When Si2GeSn (Cm) (uniaxial [100] strain of -2.4%) is calculated with PBE, the volume is 24.9 Å³/atom. We ran PBE0 on Al4PN3 (P-43m) (on the lattice of Ga4PN3) (remark: doubtful: the step to a band edge, which was taken from another method's bands, may not hold here) and found that its calculated smallest direct gap is 1.373 eV. We ran EAM (force field) on L12 MgAg3 (Pm-3m) (+1% biaxial strain in the (001) plane) and found that its energy relative to the unstrained cell is 0.462 meV/atom and its mean in-plane stress, positive in tension is 0.383 GPa. We ran PBE on Er2Fe12P7 (P-6) and found that its lattice constant a is 8.933 Å and its lattice constant c is 3.630 Å. We ran LAK on In3Ga2AsN6 (P3m1) and found that its density of states within about 0.4 eV of the Fermi level is 0.060 states/eV per atom. When Na2CoO2 (C2/c) is calculated with PBE+U, the volume is 13.1 Å³/atom. When AgLi7O4 (R-3m) is calculated with PBEsol (remark: without LO-TO splitting), the highest zone-center phonon is 825 cm-1. We ran MACE-MPA-0 (machine-learned potential) on SnGeTe2 (R-3m) and found that its lowest optical phonon at the zone centre (negative if imaginary) is -33.42 cm⁻¹. We ran PET-MAD-S 1.6 (machine-learned potential) on ZrTiO4 (P-4m2) and found that its volume is 10.6 Å³/atom. When Sc2InAlO6 (R3) is calculated with PBEsol, the calculated band gap is 3.79 eV. When Sn2Ge3 (Cm) is calculated with r2SCAN, the formation energy is 0.04 eV/atom. When AlBN2 (P3m1) (uniaxial strain ∥ [0001]: +2.4%, transverse dimensions constant) is calculated with PBEsol (remark: without LO-TO splitting), the highest zone-center phonon is 969 cm-1.